compound & symmetry & case & method & P–F nearest-neighbour bond length for charge +4 [Å] & P displacement from the ideal lattice site, charge state +4 [Å] & P–F nearest-neighbour bond length for charge +3 [Å] & P displacement from the ideal lattice site, charge state +3 [Å] & P–F nearest-neighbour bond length for charge +2 [Å] & P displacement from the ideal lattice site, charge state +2 [Å] \\
\hline
rutile MgF2 & P42/mnm & P on F's site & r²SCAN & 1.60 & 1.50 & 1.63 & 1.50 & 1.70 & 1.37 \\